Computed values

O interstitial near the amorphous HfO₂/amorphous Al₂O₃ interface (interface 2, 3.2 Å into a-HfO₂, bonds to 1 Al + 1 Hf + 1 O (q = +2) and to 1 Al + 2 Hf (q = -2)) was studied in HSE (remark: one site in one model; this method missed its lab check; includes rebonding), where its vertical level above valence band of amorphous HfO2 (charge +1 to 0) equals 3.16 eV, its relaxation energy after the vertical transition (charge +1 to 0) equals 1.92 eV, its vertical level above valence band of amorphous HfO2 (charge 0 to +1) equals -0.10 eV, its relaxation energy after the vertical transition (charge 0 to +1) equals 1.35 eV and its mass-weighted displacement ΔQ between the charge states (+1/0) equals 9.3 amu^½ Å.